Crystal & Case & Method & Remark & Result \\
\hline
interstitially incorporated Li in amorphous Ta₄N & inserted into the largest voids, then relaxed, average over sites & PBEsol on r2SCAN geometries & not checked against measurements; a learned potential made the glass & solution energy (against bulk Li) 0.29 eV \\
gas-phase dissociative ionization e⁻ + Sb(OH)(OiPr)2 → Sb(OH)(OiPr) + OiPr⁺ (rearranged) + 2 e⁻ & - & r2SCAN-D4//ωB97X-D3(BJ) & not checked against measurements & thermochemical threshold energy at 0 K 8.89 eV \\